Calculated properties

With ωB97X-D3(BJ), we obtain for gaseous W(CO)3(NH3)⁺ (doublet, cation of: amminetricarbonyltungsten) a shortest central atom–ligand distance d(W–C) of 1.948 Å, a max. central atom-ligand distance d(W-C) of 2.043 Å, a W–N separation of 2.265 Å, a minimum bond angle θ(C–W–C) of 80 degrees, a largest angle subtended at W by two C atoms of 88 degrees and a min ∠C-W-N of 103 degrees. Calculations on gaseous WCp2H2⁻ (doublet, anion of: bis(cyclopentadienyl)dihydridotungsten) with ωB97X-D3(BJ) (remark: the ion is at best metastable) yield a shortest central atom–ligand distance d(W–C) of 2.147 Å, a max. central atom-ligand distance d(W-C) of 2.850 Å, a W–H interatomic distance (central atom to ligand) of 1.743 Å, a θ(Cp-W-Cp) of 129 degrees, a minimum cyclopentadienyl–tungsten–hydrogen angle of 108 degrees and a largest Cg–W–H angle (Cg = Cp ring centroid) of 112 degrees. Calculations on gaseous WCpH2⁺ (triplet, cation of: (cyclopentadienyl)dihydridotungsten) with ωB97X-D3(BJ) yield a shortest central atom–ligand distance d(W–C) of 2.258 Å, a max. central atom-ligand distance d(W-C) of 2.429 Å, a shortest central atom–ligand distance d(W–H) of 1.683 Å, a max. central atom-ligand distance d(W-H) of 1.764 Å, a minimum cyclopentadienyl–tungsten–hydrogen angle of 95 degrees and a largest Cg–W–H angle (Cg = Cp ring centroid) of 159 degrees. Calculations on gaseous WCp(CO) (name: carbonyl(cyclopentadienyl)tungsten) with ωB97X-D3(BJ) (remark: a ground state's spin is unsure) yield a shortest central atom–ligand distance d(W–C) of 2.001 Å, a max. central atom-ligand distance d(W-C) of 2.376 Å and a carbon–tungsten–cyclopentadienyl angle of 180 degrees. Calculations on gaseous W(CO)4(CNMe)⁺ (doublet, cation of: tetracarbonyl(methyl isocyanide)tungsten) with ωB97X-D3(BJ) yield a shortest central atom–ligand distance d(W–C) of 1.995 Å, a max. central atom-ligand distance d(W-C) of 2.174 Å, a minimum bond angle θ(C–W–C) of 89 degrees and a largest angle subtended at W by two C atoms of 179 degrees. Calculations on gaseous W(C2H4)(CO)5 (name: pentacarbonyl(ethylene)tungsten) with ωB97X-D3(BJ) yield a shortest central atom–ligand distance d(W–C) of 2.026 Å, a max. central atom-ligand distance d(W-C) of 2.374 Å, a minimum bond angle θ(C–W–C) of 86 degrees, a largest angle subtended at W by two C atoms of 176 degrees, a smallest C-W-C2H4 angle of 88 degrees and a largest C-W-C2H4 angle of 180 degrees. Calculations on gaseous W(CO)5(NH3)⁻ (doublet, anion of: amminepentacarbonyltungsten) with ωB97X-D3(BJ) yield a shortest central atom–ligand distance d(W–C) of 1.956 Å, a max. central atom-ligand distance d(W-C) of 2.045 Å, a W–N separation of 2.442 Å, a minimum bond angle θ(C–W–C) of 90 degrees, a largest angle subtended at W by two C atoms of 179 degrees and a min ∠C-W-N of 89 degrees. With ωB97X-D3(BJ), we obtain for gaseous WCp(CO)2(NO)⁺ (doublet, cation of: dicarbonyl(cyclopentadienyl)(nitrosyl)tungsten) a shortest central atom–ligand distance d(W–C) of 2.087 Å, a max. central atom-ligand distance d(W-C) of 2.366 Å, a W–N separation of 1.819 Å, an angle C-W-C of 96 degrees, a minimum C–W–Cp angle of 122 degrees and a greatest angle between the W–C and W–Cp vectors of 123 degrees. Calculations on gaseous W(CO)4(N2) (name: tetracarbonyl(dinitrogen)tungsten) with ωB97X-D3(BJ) yield a shortest central atom–ligand distance d(W–C) of 1.936 Å, a max. central atom-ligand distance d(W-C) of 2.054 Å, a W–N interatomic distance (central atom to ligand) of 2.155 Å, a minimum bond angle θ(C–W–C) of 88 degrees, a largest angle subtended at W by two C atoms of 174 degrees and a min ∠C-W-N of 92 degrees. With ωB97X-D3(BJ), we obtain for gaseous W(CO)5(N2)⁺ (doublet, cation of: pentacarbonyl(dinitrogen)tungsten) a shortest central atom–ligand distance d(W–C) of 2.071 Å, a max. central atom-ligand distance d(W-C) of 2.105 Å, a W–N interatomic distance (central atom to ligand) of 2.201 Å, a minimum bond angle θ(C–W–C) of 84 degrees, a largest angle subtended at W by two C atoms of 180 degrees and a min ∠C-W-N of 90 degrees. Calculations on gaseous WMe5⁻ (triplet, anion of: pentamethyltungsten) with ωB97X-D3(BJ) yield a shortest central atom–ligand distance d(W–C) of 2.137 Å, a max. central atom-ligand distance d(W-C) of 2.264 Å, a minimum bond angle θ(C–W–C) of 90 degrees and a largest angle subtended at W by two C atoms of 180 degrees. Calculations on gaseous WMe5 with PBE0-D3(BJ) yield a shortest W-C bond length (center to ligand) of 2.078 Å, a longest W–C coordination distance at the W center of 2.120 Å, an intrinsic atomic orbital partial charge on the central tungsten of 1.35 e and a Bader charge of the central W atom of 1.95 e. Calculations on gaseous W(CO)5(OH2) with PBE0-D3(BJ) yield a shortest W-C bond length (center to ligand) of 1.955 Å, a longest W–C coordination distance at the W center of 2.041 Å, a W-O internuclear separation (center-ligand) of 2.340 Å, an intrinsic atomic orbital partial charge on the central tungsten of 0.24 e and a Bader charge of the central W atom of 1.54 e. Calculations on gaseous W(CO)3⁺ (doublet, cation of: tricarbonyltungsten) with ωB97X-D3(BJ) yield a shortest central atom–ligand distance d(W–C) of 1.959 Å, a max. central atom-ligand distance d(W-C) of 1.981 Å, a minimum bond angle θ(C–W–C) of 82 degrees and a largest angle subtended at W by two C atoms of 94 degrees. With ωB97X-D3(BJ), we obtain for gaseous W(CO)5(NCMe)⁻ (doublet, in loosely held pieces, anion of: (acetonitrile)pentacarbonyltungsten) a shortest W–C distance of 1.950 Å and a W–N separation of 6.792 Å. Calculations on gaseous WMe6 with PBE0-D3(BJ) yield a shortest W-C bond length (center to ligand) of 2.118 Å, a longest W–C coordination distance at the W center of 2.168 Å, an intrinsic atomic orbital partial charge on the central tungsten of 1.52 e and a Bader charge of the central W atom of 2.17 e. With ωB97X-D3(BJ), we obtain for gaseous WCp (name: (cyclopentadienyl)tungsten) (remark: a ground state's spin is unsure; a structure keeps a stray imaginary mode) a shortest central atom–ligand distance d(W–C) of 2.144 Å and a max. central atom-ligand distance d(W-C) of 2.331 Å. With ωB97X-D3(BJ), we obtain for gaseous W(CO)4(N2)⁺ (doublet, cation of: tetracarbonyl(dinitrogen)tungsten) a shortest central atom–ligand distance d(W–C) of 1.992 Å, a max. central atom-ligand distance d(W-C) of 2.098 Å, a W–N interatomic distance (central atom to ligand) of 2.201 Å, a minimum bond angle θ(C–W–C) of 85 degrees, a largest angle subtended at W by two C atoms of 179 degrees and a min ∠C-W-N of 88 degrees. With ωB97X-D3(BJ), we obtain for gaseous WCp⁺ (quintet, cation of: (cyclopentadienyl)tungsten) (remark: a ground state's spin is unsure; the ion may have a lower form) a shortest central atom–ligand distance d(W–C) of 2.235 Å and a max. central atom-ligand distance d(W-C) of 2.393 Å. Calculations on gaseous W(CO)5(CNMe) (name: pentacarbonyl(methyl isocyanide)tungsten) with ωB97X-D3(BJ) yield a shortest central atom–ligand distance d(W–C) of 2.039 Å, a max. central atom-ligand distance d(W-C) of 2.133 Å, a minimum bond angle θ(C–W–C) of 90 degrees and a largest angle subtended at W by two C atoms of 180 degrees. With ωB97X-D3(BJ), we obtain for gaseous WCp(NO)⁺ (doublet, cation of: (cyclopentadienyl)(nitrosyl)tungsten) a shortest central atom–ligand distance d(W–C) of 2.229 Å, a max. central atom-ligand distance d(W-C) of 2.349 Å, a W–N separation of 1.819 Å and an angle at W between the Cp ring center and N of 123 degrees.